crystal	case	functional	remark	segregation energy from an interstitial site in bulk CuAl2 (negative if bound) (most stable site) [eV]
F interstitial at the coincidence-site interface between θ-CuAl2(001) (Al-terminated) and WC-type TaN(0001) (Ta-terminated)	one impurity atom per 1.08 nm², near-coincidence match of 3:15 surface cells, in-plane rotation 15°, misfit accommodated by straining TaN 0.1% and -3.7%	PBEsol	not checked against measurements; an idealized interface, with no sites tried inside the TaN	-0.64
interstitial C at the coincidence interface of Al-terminated θ-CuAl2(001) with TiN(001)	one impurity atom per 0.72 nm², near-coincidence match of 1:4 surface cells, in-plane rotation 0°, misfit accommodated by straining TiN 0.3% and 0.3%	RPBE	not checked against measurements; an idealized interface, with no sites tried inside the TiN	-0.08